Simulation summary

reaction Ni(dmap)* + H* → Ni* + Hdmap* on Ni/Si-terminated NiSi(111), Hdmap: 1-dimethylamino-2-propanol, dmap: 1-dimethylamino-2-propoxide; harmonic transition-state theory on r2SCAN+rVV10//rev-vdW-DF2 (remark: the same calculation in rev-vdW-DF2 missed its lab check on barriers; the saddle is only one stage's, and another may be higher; a much lower path may exist; DFT didn't follow the whole path); log10 of the site-normalized forward rate constant in s⁻¹ at unit coverages, 200 °C: -14.6; log10 of the site-normalized forward rate constant in s⁻¹ at unit coverages, 300 °C: -9.7; log10 of the site-normalized forward rate constant in s⁻¹ at unit coverages, 400 °C: -6.2; common logarithm of the rate constant of the back reaction in s⁻¹ per site, at 300 °C and unit coverages: 7.7
gas-phase reaction RhI3 + NH3 → RhI2(NH2) + HI; transition-state theory on ωB97M-V//PBE0-D3(BJ) (remark: not checked against measurements; the saddle lies below the separated products; a ground state's spin is unsure; the barrier from the reactants' complex may be much higher); log10 k_eff (s⁻¹) per molecule at 100 Pa co-reactant pressure and 200 °C: -3.6; log10 k_eff (s⁻¹) per molecule at 100 Pa co-reactant pressure and 300 °C: -2.4; log10 k_eff (s⁻¹) per molecule at 100 Pa co-reactant pressure and 400 °C: -1.5
Ru(OH)* + H* -> Ru* + H2O* on ruthenium(10-15); harmonic transition-state theory on rev-vdW-DF2 (remark: this method missed its lab check on barriers; the saddle is only one stage's, and another may be higher; DFT didn't follow the whole path); log10 of the site-normalized forward rate constant in s⁻¹ at unit coverages, 200 °C: -1.1; log10 of the site-normalized forward rate constant in s⁻¹ at unit coverages, 300 °C: 1.5; log10 of the site-normalized forward rate constant in s⁻¹ at unit coverages, 400 °C: 3.3; common logarithm of the rate constant of the back reaction in s⁻¹ per site, at 300 °C and unit coverages: 7.9
clean surface of InGaZnO4 in the amorphous phase, B atom (bonded to 3 Cl, and to O of the surface) of intact adsorbed BCl3, coverage 0.86 × 10¹⁴ cm⁻²; PBEsol ΔSCF on r2SCAN+rVV10 geometries (remark: its lab check passed, but had no case like this; one small patch, and a learned potential made the glass; partly dissociated, with a bond stretched by over 18%; at best metastable, as a reacted form is lower); B 1s core ionization energy (relative to the vacuum level of the surface with no adsorbate, calibrated using one experimental peak): 198.87 eV
osmium [P63/mmc, hexagonal], vacancy-mediated migration of Ru, substituting for Os, as a complex with a vacant Os site; optB86b-vdW on r2SCAN geometries (remark: the same calculation in r2SCAN missed its lab check on differences between solutes); intrinsic diffusion activation energy (equilibrium vacancies): 6.36 eV; activation energy for diffusion with a frozen-in vacancy concentration: 3.05 eV
Y-substituted GaN in the rocksalt structure (Y cation-site fraction 8.33%), σ = 0, single SQS configuration, Ga44Y4N48; GGA-PBEsol (remark: the same calculation in r2SCAN+rVV10 missed its lab check); energy relative to the wurtzite phase: 707.4 meV per formula unit
Mo3Si [Pm-3n], Ge on Mo's site; RPBE (remark: not checked against measurements); formation energy relative to the most stable Ge site in the extreme Mo-rich limit, where a native defect has zero formation energy: 3.49 eV; formation energy relative to the most stable Ge site in the extreme Si-rich limit, where a native defect has zero formation energy: 0.02 eV; E_f − E_f,min for Ge sites at mid-range chemical potentials: 1.76 eV
amorphous oxide with a metal composition of In:Ga:Zn = 2:1:1, Zn atom (bonded to 4 O at 1.87 to 2.04 Å), sample 6, generated by quenching, no defect introduced; r2SCAN with semicore states (remark: such values missed their lab check; a learned potential made the glass; the sign means little, as η is near 1); QCC C_Q for Zn-67: 18.5 MHz
single adsorbed Cu atom on Cu(100) with N coadsorbed at 0.25 ML; GGA-PBEsol (remark: the same calculation in r2SCAN+rVV10 missed its lab check on metal adatoms; the added element's arrangement is assumed); energy of adsorption from the free atom (negative for stable adsorption): -3.058 eV
IrNbSi [Pnma, orthorhombic], geometry optimized at the r²SCAN level, axis convention b < a < c; r2SCAN+SOC + Boltzmann transport with a constant mean free path (remark: not checked against measurements); three-axis average of the transverse orbital MR at a field-mean free path product of 100 T nm: 1.9 %; three-axis average of the transverse orbital MR at a field-mean free path product of 1000 T nm: 76 %; longitudinal orbital MR (three-axis average, field × mean free path = 100 T nm): 0.63 %; longitudinal orbital MR (three-axis average, field × mean free path = 1000 T nm): 17 %
amorphous Al2O3 surface with an OH density of 7.2 nm⁻², reaction O-H* + GaCl3 → O-GaCl2* + HCl at a full inhibitor layer of (dimethylamino)trimethylsilane (bound by SiMe3(NMe2) + H* → SiC3H9* + C2H7N; 2.7 per nm²), less one molecule per cell,, surface cell area 1.11 nm², p = 10 Pa; transition-state theory on r2SCAN+rVV10 (remark: not checked against measurements; from a constrained structure, not a true saddle; one patch of a glass that a learned potential made; the slab has a lower form; the true top may be higher; with estimated vibrations); Arrhenius E_a of the reaction from the adsorbed state at 250 °C: 1.23 eV; log10 of the prefactor of the reaction from the adsorbed state in s⁻¹ at 250 °C: 13.1; base-10 logarithm of the unimolecular rate constant from the adsorbed state in s⁻¹ at 250 °C: 1.2; log10 of the reactive sticking probability at 250 °C: 0.0
gaseous W(SiH3O)2Cl2; PW6B95-D3(BJ)//ωB97X-D3(BJ) (remark: strong spin-orbit coupling is left out); E_S − E_T: 3.8 kJ/mol
dissociative attachment of a free electron to Te(CF3)Cl (gas phase, products Te(CF3)⁻ and Cl); B2GP-PLYP-D3(BJ)//ωB97X-D3(BJ) (remark: not checked against measurements); thermochemical onset at 0 K: -0.09 eV
single O atom inserted into amorphous W2N, mean of the supercells, without zero-point correction; PBEsol on rescaled r2SCAN geometries (remark: not checked against measurements; a cell of the glass isn't fully settled; one hop may have a higher saddle; for H in metallic glasses such barriers are mostly above the measured ones; a learned potential made the glass); activation energy for permeation per atom relative to triplet O2 gas: -0.46 eV; E_a for diffusion: 2.59 eV
gas-phase reaction HfEt(NMe2)3 → HfEt(NMe2)2 + NMe2; ωB97M-V//PBE0-D3(BJ) (remark: not checked against measurements); bond dissociation enthalpy (BDE) at 298 K: 408.2 kJ/mol; ΔG_rxn at 298 K and 1 bar: 350 kJ/mol; ΔG_rxn at 500 K and 1 bar: 310 kJ/mol; ΔG_rxn at 700 K and 1 bar: 271 kJ/mol
H interstitial in an amorphous Ga-Zn mixed oxide (Ga:Zn = 1:2 by moles of metal), charge state -1, H bonded to Zn (1.69 Å) and Ga (1.79 Å), closest O 2.46 Å away from H; r2SCAN meta-GGA (remark: a learned potential made the glass; this method's wavenumbers just missed their lab check); highest harmonic vibrational frequency of H: 1489 cm⁻¹; q_Bader(H): -0.47 e
aqueous [NbOF3(OH)2]²⁻, octahedral, singlet; B3LYP-D4/C-PCM with 12 explicit outer waters; mean bond length ⟨Nb–F⟩: 2.068 Å; average Nb=O bond length: 1.767 Å; average Nb–O distance to the hydroxo ligands: 1.977 Å; number of H-bonds donated to outer-shell waters: 2; number of H-bonds accepted from outer-shell waters: 9
Si–N bond-breaking reaction of Si(NH2)3-NHSiH3 (a cluster representing silicon nitride) with HF and H3PO4 in water, 3 extra explicit H2O, [preassociated etchant] = 1 M, associative mechanism; PBE0-D3(BJ)/SMD//B3LYP-D4 (remark: this method missed its lab check; probably overstates the barrier, as another protonated group would leave first; ωB97M-V's Si-N barriers are far below those from measured etch rates); overall free-energy barrier ΔG‡ (25 °C, largest climb from the reactants or any earlier minimum, even an off-pathway one): 94.1 kJ/mol; common logarithm of the transition-state theory (TST) rate per bond per second with 1 molar pre-associated etchant at 25 °C: -3.7
SiGe (F-43m) with Tl on 6.25% of the Si sites (1.5×10²¹ cm⁻³), ordered alloy, periodic array of neutral dopants, at the undoped r2SCAN lattice, no spin-orbit coupling; LAK on r2SCAN geometries (remark: the same calculation in HSE06 missed its lab check); computed shift in band-gap energy when the undoped host is given as many holes, balanced by a uniform negative background charge: 0.030 eV; optical effective mass for the same hole doping modelled by a uniform neutralising background instead of dopants: 0.365 mₑ; unscreened Drude plasma frequency of the pure host with equivalent jellium-compensated hole doping: 2.35 eV
C2H5* → CH3* + CH2* on Co/Si-terminated CoSi(100); harmonic transition-state theory on rev-vdW-DF2 (remark: this method missed its lab check on barriers); log10(k_1/s⁻¹), forward step, T = 200 °C: -0.9; log10(k_1/s⁻¹), forward step, T = 300 °C: 1.5; log10(k_1/s⁻¹), forward step, T = 400 °C: 3.2; common logarithm of the rate constant of the back reaction in s⁻¹ per site, at 300 °C and unit coverages: 3.3
amorphous SiOₓ with x = 1.5 (modelled as Si44O66), one H2O molecule, at one cell's lowest site, centred 2.69 Å from the nearest atom of the undisturbed glass, closest contact H to O 1.88 Å, at rest; r2SCAN+rVV10 (remark: the glass is a bond-switching model); harmonic wavenumber ν̃ of the 7th highest guest mode in a rigid glass matrix: 230 cm⁻¹; harmonic wavenumber ν̃ of the 8th highest guest mode in a rigid glass matrix: 130 cm⁻¹; harmonic wavenumber ν̃ of the 9th highest guest mode in a rigid glass matrix: 100 cm⁻¹
gas-phase ion-pair formation e⁻ + Si(OMe)4 → Si(OMe)3⁺ + OCH3⁻ + e⁻; CCSD(T)//ωB97X-D3(BJ) (remark: not checked against measurements); thermochemical onset at 0 K: 9.91 eV
1T-hafnium disulfide [P-3m1, trigonal], C dopant on a S site (C(S)), chemical potentials referenced to the elemental phases; rev-vdW-DF2 with HSE06 band edges (remark: not checked against measurements); ΔH_f (E_F = E_VBM + E_g/2): 4.67 eV; energetically most favorable charge state, Fermi level halfway between VBM and CBM: -2 e
monoclinic hafnium oxide, interstitial Ag (Ag(i)), total magnetic moment 0 μB for q = +1 and 1 μB for q = 0; HISS (remark: one charge is never the lowest (negative U); the host also self-traps holes; such values missed their lab check); luminescence band width at 0 K for capture of a hole by the defect with charge 0: 0.54 eV